First-principles data

Task: estimate the r²SCAN result for scheelite-type MoBaO4.
Answer: highest hole effective mass in any crystal direction 9.50 m₀, separation ΔE between the top valence band and the next lower band at the hole band edge 0.00 eV, smallest vertical gap to the next band up among states near the conduction band edge 0.00 eV and closest approach in energy of the top valence band to the next lower band around the VBM 0.00 eV